{"formula": "ZnCdAs2O7", "sg": "P1", "xc": "DFT-HSE06", "remark": "doubtful: it includes the strain energy of another functional's geometry", "energy of mixing from Zn2As2O7 and Cd2As2O7 in the P-1 structure [meV/atom]": 0.537}
{"formula": "triclinic Zn3CdAs4O14", "sg": "No. 1", "xc": "DFT (LDA)", "remark": "doubtful: it includes the strain energy of another functional's geometry", "energy of mixing from Zn2As2O7 and Cd2As2O7 in the P-1 structure [meV/atom]": -1.930}